DFT results

FeNi [Pmma, no. 51], (001) facet, 12.9 Å film by PET-OMat-S (machine-learned potential) => specific surface energy 2.1 J m⁻²
NiAs-type magnesium telluride, (10-10) facet, 10.9 Å film by PBE+D4 => electron affinity χ 4.2 eV
FePd [R-3m, no. 166], (11-20) facet, 5.4 Å film by PBE => workfunction 4.4 eV
CuAgI2 [P3m1, no. 156] by HSE06 => computed minimum vertical band gap 2.498 eV
Sn7C [P-43m, no. 215] by PBE => volume 31 Å³ per atom
Zr4CN [Cmmm, no. 65], neutral N antisite on the C site (N_C), 24-atom cell by PBEsol => average outward relaxation of the first-neighbor shell around the defect -0.019 Å, maximum host-atom displacement 0.027 Å
In4NAs3 [R3m], (11-20) surface, 10.2 Å film by PBEsol => computed VBM–CBM gap 0.4 eV
TaNbCo6 [Fm-3m] by r2SCAN => electronic density of states near the Fermi level (within about 0.4 eV) 0.835 states/eV per atom
indium(III) phosphide, (110) facet, 12.6 Å film by PBE+D3 (remark: doubtful: it includes the strain energy of another functional's geometry) => specific surface energy 0.7 J m⁻²; vs expt.: surface energy = 0.86 J/m² (single crystal, (110) face, indentation bend fracture)
WMo2S6 [Cm], sheet, 1 layer by LDA => ionization potential (IP) 6.1 eV
4H-tin(IV) sulfide, 2D sheet, 1 layer by optB86b-vdW => ionization potential (IP) 6.9 eV; vs expt.: SnS2 (P-3m1): ionisation energy = 6.44 eV (single crystal, 300 K, slight surface contamination, possible band bending, XPS)
bismuth antimonide [R3m, no. 160], (11-20) facet, 6.7 Å film by PBEsol => ionization potential (IP) 4.5 eV